CsH$_{6}$Rb$_{5}$ [C2/m]; r2SCAN+rVV10; hole effective mass at 4° from the a axis: 1.0 m0; hole effective mass at 4° from the c* axis: 1.0 m0; m*$_{h}$,b: 1.0 m0
AgCsPuTe$_{3}$ [Cmcm]; r2SCAN+rVV10; c-axis hole effective mass: 0.98 m0; m$_{h}$* along a: 1.4 m0